formula, symmetry, system, method, remark, surface formation energy [J/m²]
SrRbCl3, "Pnma, #62", "(001) facet, 7.6-Å-thick slab", PET-OMat-S (machine-learned potential), -, 0.22
Pd3NbMg2, "P4/mmm, #123", "(110) facet, 8.2-Å-thick slab", SG4, doubtful: it includes the strain energy of another functional's geometry, 1.70
Rh2ZrHf3, "P4/mmm, #123", "(110) facet, 9.2-Å-thick slab", r2SCAN+D3(BJ)+SOC, doubtful: it includes the strain energy of another functional's geometry, 2.03
Tl2CO3, C2/m, "(001) surface, 19.2 Å film", GGA-PBEsol, -, 0.11
MoHfN2, "Pnma, #62", "(100) facet, 13.6-Å-thick slab", GGA-PBEsol, -, 3.30
AlZnCu2Sc4, "R-3m, #166", "(11-20) facet, 11.6-Å-thick slab", rev-vdW-DF2, doubtful: it includes the strain energy of another functional's geometry, 1.45
Cu8Cr, "I4/mmm, #139", "(001) facet, 5.4-Å-thick slab", GGA-PBEsol, -, 1.82
Bi2SnHg, "Fm-3m, #225", "(110) facet, 13.5-Å-thick slab", HSE, doubtful: it includes the strain energy of another functional's geometry, 0.15